Crystal	Symmetry	Functional	Remark	Result
BaPd2Ag4	I4/mmm	SevenNet-l3i5 (machine-learned potential)	-	minimum optical phonon frequency ω_min at the Γ point (imaginary modes negative) 64.22 1/cm
TaW2Mo8	C2/m	PET-MAD-S 1.6 (machine-learned potential)	-	minimum optical phonon frequency ω_min at the Γ point (imaginary modes negative) 113.3 1/cm
trigonal MgCd₂SSe₂	P3m1, trigonal	PET-OMat-S (machine-learned potential)	-	minimum optical phonon frequency ω_min at the Γ point (imaginary modes negative) 45.03 1/cm
TiNiCu2	P21/m	SevenNet-0 (machine-learned potential)	doubtful: it relaxed to a cell whose proportions differ from the given one's by over 8%	minimum optical phonon frequency ω_min at the Γ point (imaginary modes negative) 42.98 1/cm
monoclinic Sb₆S₄Te₅	C2/m, monoclinic	PET-MAD-S 1.6+D3(BJ) (machine-learned potential)	-	minimum optical phonon frequency ω_min at the Γ point (imaginary modes negative) 17.08 1/cm
monoclinic MnRh₃Pt	P2₁/m, monoclinic	DFT-PBEsol	not the ground state	minimum optical phonon frequency ω_min at the Γ point (imaginary modes negative) 116.9 1/cm
orthorhombic InAlBP₃	Imm2, orthorhombic	DFT-r2SCAN	-	minimum optical phonon frequency ω_min at the Γ point (imaginary modes negative) 87.15 1/cm
In2BPAs2	Imm2	DFT-PBEsol	-	minimum optical phonon frequency ω_min at the Γ point (imaginary modes negative) 32.75 1/cm
trigonal ZrNb₂CN₂	P-3m1, trigonal	DFT-PBEsol	-	minimum optical phonon frequency ω_min at the Γ point (imaginary modes negative) 141.2 1/cm
orthorhombic In₃GaP₃Sb	Amm2, orthorhombic	DFT-PBEsol	-	minimum optical phonon frequency ω_min at the Γ point (imaginary modes negative) 46.12 1/cm
cubic Fe₂CoAl	F-43m, cubic	DFT-PBEsol	-	minimum optical phonon frequency ω_min at the Γ point (imaginary modes negative) 241.2 1/cm
tetragonal Ta₂W₂VC₅	I4/mmm, tetragonal	DFT-PBEsol	-	minimum optical phonon frequency ω_min at the Γ point (imaginary modes negative) 88.16 1/cm
trirutile ZnTa₂O₆	-	DFT-PBEsol	-	minimum optical phonon frequency ω_min at the Γ point (imaginary modes negative) 39.08 1/cm; mean clamped-ion dielectric constant 5.701; long-wavelength index of refraction (isotropic average) 2.388; birefringence n∥ − n⊥ relative to the optic axis 0.080
monoclinic Pt₂NiCu₃	C2/m, monoclinic	PET-OMat-S (machine-learned potential)	-	minimum optical phonon frequency ω_min at the Γ point (imaginary modes negative) 83.02 1/cm
tetragonal ScRuCoP₂	I-4m2, tetragonal	MACE-MPA-0 (machine-learned potential)	-	minimum optical phonon frequency ω_min at the Γ point (imaginary modes negative) 106.0 1/cm
Ti6C3N2	C2/m	DFT-PBEsol	-	minimum optical phonon frequency ω_min at the Γ point (imaginary modes negative) 265.1 1/cm
tetragonal Sc₂Au₃Ag	P4mm, tetragonal	PET-OMAD-S (machine-learned potential)	-	minimum optical phonon frequency ω_min at the Γ point (imaginary modes negative) 67.61 1/cm
Ta2WMo	P4mm	PET-OMAD-S (machine-learned potential)	-	minimum optical phonon frequency ω_min at the Γ point (imaginary modes negative) 109.6 1/cm
rhombohedral MgPb₃S₂Se₂	R3m, rhombohedral	DFT-PBEsol	-	minimum optical phonon frequency ω_min at the Γ point (imaginary modes negative) 40.25 1/cm
tetragonal Co₈Sn	I4/mmm, tetragonal	DFT-PBEsol	-	minimum optical phonon frequency ω_min at the Γ point (imaginary modes negative) 121.4 1/cm
tetragonal NbRh₂Zn	I4/mmm, tetragonal	DFT-PBEsol	-	minimum optical phonon frequency ω_min at the Γ point (imaginary modes negative) 153.5 1/cm
orthorhombic MgPdF₄	Cmmm, orthorhombic	DFT-PBEsol	-	minimum optical phonon frequency ω_min at the Γ point (imaginary modes negative) -131.8 1/cm
In2Ga2S5Se	C2	PET-OMat-S (machine-learned potential)	-	minimum optical phonon frequency ω_min at the Γ point (imaginary modes negative) 49.22 1/cm
orthorhombic Y₂Rh₂In	Immm, orthorhombic	DFT-PBEsol	-	minimum optical phonon frequency ω_min at the Γ point (imaginary modes negative) 84.29 1/cm
rhombohedral ThOHCl	R-3m, rhombohedral	MACE-MPA-0+D3(BJ) (machine-learned potential)	-	minimum optical phonon frequency ω_min at the Γ point (imaginary modes negative) 60.85 1/cm
orthorhombic RbAgH₂Br₄	I222, orthorhombic	PET-MAD-S 1.6+D3(BJ) (machine-learned potential)	-	minimum optical phonon frequency ω_min at the Γ point (imaginary modes negative) 22.09 1/cm
Ta3NbC2N2	P-6m2	DFT-PBEsol	-	minimum optical phonon frequency ω_min at the Γ point (imaginary modes negative) 89.06 1/cm
monoclinic Ba₆PtAs₂	C2/m, monoclinic	PET-MAD-S 1.6 (machine-learned potential)	-	minimum optical phonon frequency ω_min at the Γ point (imaginary modes negative) 32.93 1/cm
orthorhombic RbNa₅As₂	Immm, orthorhombic	DFT-PBEsol	-	minimum optical phonon frequency ω_min at the Γ point (imaginary modes negative) 38.23 1/cm
rhombohedral Ba₅Sr₂	R-3m, rhombohedral	DFT-PBEsol	-	minimum optical phonon frequency ω_min at the Γ point (imaginary modes negative) 41.48 1/cm
tetragonal Y₄ScCu₅	P4/mmm, tetragonal	MACE-MPA-0 (machine-learned potential)	-	minimum optical phonon frequency ω_min at the Γ point (imaginary modes negative) 47.67 1/cm
rhombohedral CaBi₂S₄	R-3m, rhombohedral	SevenNet-0+D3(BJ) (machine-learned potential)	-	minimum optical phonon frequency ω_min at the Γ point (imaginary modes negative) 30.00 1/cm